{"formula": "zincblende GeSi", "case": "B atom occupying a Si lattice site (B(Si)), ordered cell, defect charge -1", "xc": "DFT (PBEsol)", "distance from B to Ge (the 4 nearest Ge) [Å]": 2.15, "stretching force constant between B and Ge (the 4 nearest Ge) [eV/Å²]": 6.0}